First-principles data

Crystal & Space group & Theory & Result \\
\hline
PtPaP & P6$_3$/mmc & GGA-PBEsol & calculated density 13.61 g/cc; density of states at the Fermi energy 0.78 per eV per atom \\
SrAcAlGeO6 & F-43m & HSE & theoretical VBM–CBM gap 4.92 eV \\